r2SCAN with HSE06 band edges run on Ti4BaO9 [Pmmn, #59], V_{Ba} defect, optimal growth conditions for forming the defect finished: formation energy (charge +4, Fermi level at VBM) = -0.28 eV, formation energy (charge +3, Fermi level at VBM) = -0.17 eV, formation energy (charge +2, Fermi level at VBM) = 0.62 eV, formation energy (charge +1, Fermi level at VBM) = 1.78 eV, formation energy (charge -1, Fermi level at VBM) = 4.42 eV, formation energy (charge -2, Fermi level at VBM) = 5.33 eV
r2SCAN with HSE06 band edges run on wurtzite-kesterite ZnAg2SiS4, P_{Si} defect, optimal growth conditions for forming the defect (remark: further charges may be stable) finished: formation energy (charge +1, Fermi level at VBM) = -0.61 eV, formation energy (charge 0, Fermi level at VBM) = 1.57 eV, formation energy (charge -1, Fermi level at VBM) = 3.72 eV